DFT results

compound	symmetry	theory	result
rubidium sodium silver fluoride RbNaAgF₆	C2	r²SCAN	quadrupole coupling size (Na) 2.10 MHz; highest NQR line (Na) 1.10 MHz; field gradient Vzz (Ag) -19.6 ×10²¹ V/m²; field gradient's asymmetry (Ag) 0.02
C₆H₅O₃N	P2₁/m	r2SCAN+rVV10	distance to the next valence band 0.40 eV